## gaseous Ge(iPr-fmd)2, iPr-fmd: N,N'-diisopropylformamidinato
PBE0-D3(BJ) results
shortest centre–ligand Ge–N bond length: 1.948 angstrom
longest Ge-N bond length, centre to ligand: 2.551 angstrom
intrinsic atomic orbital charge on the central Ge: 0.57 e
Bader charge of the central Ge atom: 1.18 e

## gaseous Ge(NiPr2)4
PBE0-D3(BJ) results
shortest centre–ligand Ge–N bond length: 1.848 angstrom
longest Ge-N bond length, centre to ligand: 1.858 angstrom
intrinsic atomic orbital charge on the central Ge: 1.26 e
Bader charge of the central Ge atom: 2.19 e

## gaseous Ge(NHMe)(NEtMe), name: (ethylmethylamido)(methylamido)germanium
ωB97X-D3(BJ) results
smallest germanium–nitrogen internuclear separation (central atom to ligand): 1.829 angstrom
maximum Ge–N distance (central atom to ligand): 1.835 angstrom
N-Ge-N bond angle: 100 deg